Computed values

We ran PBE0 on Cd₅Zn₂₂O₂₇ (Imm2, No. 44) and found that its density is 5.92 g/cm³ and its energy above competing phases is 29 meV/atom.
We ran r²SCAN on NiFe₂Al₂Te₃ (P3̄m1, No. 164) and found that its density is 5.41 g/cm³, its energy above competing phases is 113 meV/atom, its cohesive energy is 3.78 eV/atom and its states at Fermi level is 0.27 per eV per atom.